Computed values

tetragonal Ru2Al3 in I4/mmm, Zr diffusing by the vacancy mechanism, substituting for Al, as a complex with a vacant Al site | optB86b-vdW on r2SCAN geometries (remark: the same calculation in r2SCAN missed its lab check; a lower, disordered structure isn't counted; an upper bound) | diffusion activation energy at constant vacancy concentration: 1.30 eV
hexagonal TiB2 in P6/mmm, Sc diffusing by the vacancy mechanism, substituting for Ti, as a complex with a vacant Ti site | PBEsol on r2SCAN geometries (remark: the same calculation in r2SCAN missed its lab check; may not be converged with the cell's size) | diffusion activation energy at constant vacancy concentration: 6.29 eV